{"formula": "a-In–Ga–Zn–O with cation ratio In:Ga:Zn = 2:2:1", "case": "In atom (neighbours O at 2.02, 2.06, 2.15, 2.22 and 2.53 Å; nearest metal Ga at 2.98 Å; 3.55 Å from the defect) at interstitial H (charge +1; as a hydroxyl; nearest metals Ga at 2.3 Å, Ga at 2.5 Å, Zn at 2.6 Å, In at 2.7 Å and Zn at 3.2 Å)", "xc": "HSE06 ΔSCF on r2SCAN geometries", "remark": "not checked against measurements; a learned potential made the glass; without the cell's charged background, about 0.2 eV higher per unit of positive charge", "core-level In 3d binding-energy shift (relative to its element's mean in the defect-free film) [eV]": 0.73}